First-principles data

Within PBEsol, perovskite BaTiO3 with 2 K for Ba and 2 Nb for Ti in 8 formula units (one quasi-random cell, stress-free, space group Cm) (remark: not checked against measurements) is found to have a lowest zone-center optical phonon (40-atom cell, no LO-TO splitting) of 93 cm-1 and a highest zone-center optical phonon (40-atom cell, no LO-TO splitting) of 822 cm-1.

Within PBEsol, perovskite SrZrO3:Sn (2 Sn_Zr per 8 f.u.) (one quasi-random cell, stress-free, space group P21/m) (remark: not checked against measurements) is found to have a lowest zone-center optical phonon (40-atom cell, no LO-TO splitting) of 69 cm-1 and a highest zone-center optical phonon (40-atom cell, no LO-TO splitting) of 774 cm-1.

perovskite BaZrO3:Sn (2 Sn_Zr per 8 f.u.) (one quasi-random cell, stress-free, space group Cmcm) was studied in PBEsol (remark: not checked against measurements; its symmetry isn't settled), where its lowest zone-center optical phonon (40-atom cell, no LO-TO splitting) equals 28 cm-1 and its highest zone-center optical phonon (40-atom cell, no LO-TO splitting) equals 790 cm-1.

TiO2 (anatase, 16 f.u.) with Dy on 1 of the Ti sites and 1 H in interstitial positions (lowest arrangement found, stress-free, space group Pm) was studied in PBEsol (remark: not checked against measurements), where its lowest zone-center optical phonon (49-atom cell, no LO-TO splitting) equals 54 cm-1 and its highest zone-center optical phonon (49-atom cell, no LO-TO splitting) equals 3434 cm-1.

Within PBEsol, perovskite BaZrO3:Ce (1 Ce_Zr per 8 f.u.) (stress-free, space group R-3) (remark: not checked against measurements) is found to have a lowest zone-center optical phonon (40-atom cell, no LO-TO splitting) of 41 cm-1 and a highest zone-center optical phonon (40-atom cell, no LO-TO splitting) of 770 cm-1.

Within PBEsol, RbNbO3 perovskite (stress-free, space group Amm2) (remark: not checked against measurements; the perovskite cell is probably only metastable; one mode may be slightly unstable) is found to have a lowest zone-center optical phonon (20-atom cell, no LO-TO splitting) of 41 cm-1 and a highest zone-center optical phonon (20-atom cell, no LO-TO splitting) of 855 cm-1.

(Al, Nb) co-doped BaZrO3 perovskite (1 Al and 1 Nb on Zr sites per 8 f.u.) (lowest arrangement found, stress-free, space group Pm-3m) was studied in PBEsol (remark: not checked against measurements; its symmetry isn't settled), where its lowest zone-center optical phonon (40-atom cell, no LO-TO splitting) equals 21 cm-1 and its highest zone-center optical phonon (40-atom cell, no LO-TO splitting) equals 818 cm-1.